* PtPdSi2 in P2_1/m, 1 + 1 superlattice: rSCAN calculated Eg 0.00 eV
* SnS2, 2D sheet, two layers, parallel, S over S: HSEsol calculated Eg 2.24 eV
* AlScLa2O6 in P4/mmm, 2 + 2 superlattice: DFT-PBE calculated Eg 2.88 eV
* MoTe2, 2D sheet, two layers, turned 180°, Te over a hollow: rev-vdW-DF2 calculated Eg 1.09 eV